Computed values

1. non-crystalline Al₂O₃ with 7.2 surface OH groups per square nanometer, reaction O-[C4H12NSi]* + AlMe2(OiPr) → O-AlMe(OiPr)* + [C4H12NSi]Me (AlMe2(OiPr) = isopropoxodimethylaluminium) at a full inhibitor layer of bis(dimethylamino)dimethylsilane (bound by SiMe2(NMe2)2 + H* → SiC4H12N* + C2H7N; 1.8 per nm²), 1.11 nm² supercell: ωB97M-V//r2SCAN+rVV10 (remark: not checked against measurements; one patch of a glass that a learned potential made; the slab has a lower form) E_TS − E(separated reactants) 0.63 eV, transition-state energy relative to the adsorbed state 2.60 eV, reaction energy from the separated reactants to the adsorbed products -1.29 eV, reaction energy between isolated reactants and isolated products 0.16 eV
2. pre-reaction complex in the gas-phase reaction of HN(CH₃)₂ with cyclo[NHSiH₂NHSiH₂] to give CH₃N(CH₃)SiH₂NHSiH₂NH₂, singlet; second reactant: a molecular model of a silazane ring of two Si; surface modeled: silicon nitride: PW6B95-D3(BJ)//ωB97X-D3(BJ) (remark: not checked against measurements; a structure keeps a stray imaginary mode) enthalpy minus the summed enthalpies of the isolated reactants, all at 298 K -30.1 kJ/mol
3. gas-phase DEA channel GaH₃(OH₂) + e⁻ → GaH₂(OH₂)⁻ (as loosely bound fragments) + H: B2GP-PLYP-D3(BJ)//ωB97X-D3(BJ) (remark: not checked against measurements) 0 K thermochemical threshold energy 2.23 eV
4. the aqueous cleavage of the Si-Si bond of SiH2(OH)-SiH2PH2 (a cluster model of phosphorus-doped silicon) by water, 3 further explicit waters, in pure water, direct path with no adduct: r2SCAN-D4/SMD//B3LYP-D4 (remark: this method missed its lab check; the change with temperature is unreliable) per-bond log10 TST rate (rate in s⁻¹) in water alone at T = 80 °C -3.3, per-bond log10 TST rate (rate in s⁻¹) in water alone at T = 160 °C -1.8
5. amorphous In-Ga-Zn oxide (In:Ga:Zn = 1:4:1), Ga atom (bonded to 5 O; to 6 O without the defect; 3.89 Å from the defect) at interstitial H (charge -1; as a hydroxyl; nearest metals Ga at 2.4 Å, Ga at 2.4 Å, Ga at 2.5 Å, In at 2.7 Å and In at 2.9 Å): r2SCAN meta-GGA (remark: not checked against measurements; a learned potential made the glass; metals trap two of the electrons, and in HSE06 such forms are almost never as stable as charge +1; includes a lasting rearrangement of the glass; without the cell's charged background, about 0.2 eV higher per unit of positive charge; with the core hole its sign may differ) initial-state contribution to the Ga 1s binding energy shift from the average over Ga atoms in the defect-free film 0.15 eV, Ga 1s binding energy shift in the initial-state approximation, relative to the same atom without the defect 0.11 eV
6. Si on Hf's site in a stack of amorphous HfO₂ between Ti₃AlC(001) electrodes, 3.2 Å from the electrode's outer plane at interface 1, in the amorphous HfO2, at a site bonded to 1 Al + 5 O, 7.2×10¹³ per cm²: r2SCAN meta-GGA (remark: one site in one model; not checked against measurements) formation energy at the electrode Fermi level, referenced to Si and hcp Hf 3.63 eV
7. β-Si₃N₄(0001) (NH₂: 6.0 nm⁻², NH: 6.0 nm⁻²), etch step (*N)2(*NH)SiF + PF5(g) → (*N)2SiF2···*NH(PF4) (PF5 adding across the Si-N back bond (to *NH)), 1.50 nm² surface cell: r2SCAN+rVV10 (remark: other bonds change too; the saddle covers only a later part of the step) zero-point energy term ΔZPE in the reaction barrier from the adsorbed state -0.03 eV, change in zero-point energy from the separated reactants to the transition state -0.01 eV
8. bare W(110), C atom (bonded to 2 H, C and Ru, and to 2 W of the surface) of intact adsorbed (2,4-dimethylpentadienyl)(ethylcyclopentadienyl)ruthenium, coverage 0.88 per nm²: r2SCAN+rVV10 (remark: partly dissociated, with a bond stretched by over 18%) height h above the top non-H atom of the adsorbate-free slab 2.2 Å
9. Y2BiO2 [I4/mmm], r2SCAN structure: LAK + Boltzmann transport with a constant mean free path (remark: not checked against measurements) three-axis average of the transverse orbital MR at a field-mean free path product of 100 T nm 0.52 %, three-axis average of the transverse orbital MR at a field-mean free path product of 1000 T nm 21 %, longitudinal orbital magnetoresistance Δρ/ρ at Bℓ = 100 T nm, averaged over three axes 0.18 %, longitudinal orbital magnetoresistance Δρ/ρ at Bℓ = 1000 T nm, averaged over three axes 4.9 %
10. gas-phase reaction ZnCl(Me-amd) → Zn(Me-amd) + Cl, Me-amd: N,N'-dimethylacetamidinato: a collision-limit estimate on PBE0-D3(BJ) (remark: not checked against measurements) upper-bound log10 k(p→∞) at 200 °C, with k in s⁻¹ -32.6, upper-bound log10 k(p→∞) at 300 °C, with k in s⁻¹ -24.0, upper-bound log10 k(p→∞) at 400 °C, with k in s⁻¹ -17.9
11. decomposition of surface-bound CH₃C(CH)NCCH₂ to surface-bound CH₃CCH and CH₂CN on silicon-terminated CoSi₂(111): rev-vdW-DF2 transition-state C–N bond length for the bond being broken 1.98 Å, ν‡ (magnitude of the imaginary frequency, fixed slab) 294 cm-1, net adsorbate charge at the transition state from Bader analysis -2.92 e, ΔE_ZPE‡ for the forward reaction -0.08 eV
12. regular Si-Si bond with added F near the interface of nitrided SiO2 on Si(001), at a depth of 1.2 Å in the Si from interface 1: TASK (remark: one site in one model; shallow levels aren't counted) equilibrium trap charge state with E_F at E_v of Si 1 e, stable charge state at the Si CBM -1 e